orthorhombic Mg2Ag5Cu [Pbam], Au-for-Mg substitution, 1 out of 8
functional: r²SCAN
substitution energy: 0.2 eV

monoclinic Zr3FeSi3 [C2/m], Ga-for-Si substitution (next to 3 Fe), 1 out of 18
functional: r²SCAN
substitution energy: 1.1 eV

trigonal La3NiAl5 [P31m], Ge-for-Al substitution (9-fold site), 1 out of 15
functional: r2SCAN+rVV10+SOC
remark: doubtful: it includes the strain energy of another functional's geometry
substitution energy: -1.1 eV

tetragonal VMo7 [P4/mmm], Ta-for-vanadium substitution, 1 out of 4
functional: GGA-PBEsol
substitution energy: 0.0 eV

tetragonal Ti3Ru8Al5 [I4mm], Sn-for-Al substitution (site 1 of 5), 1 out of 10
functional: r²SCAN
substitution energy: 1.0 eV

tetragonal silver metaborate [I-42d], H-for-O substitution, 1 out of 16
functional: N12
remark: doubtful: it includes the strain energy of another functional's geometry
substitution energy: 3.7 eV

monoclinic Cu2ZnSiSe2Te2 [C2], As-for-Te substitution, 1 out of 12
functional: GGA-PBEsol
substitution energy: 0.4 eV

Cd2HgZnTe4 [R3m], Li substituting for Hg, 1 in 4
functional: PET-OMAD-S (machine-learned potential)
substitution energy: -1.0 eV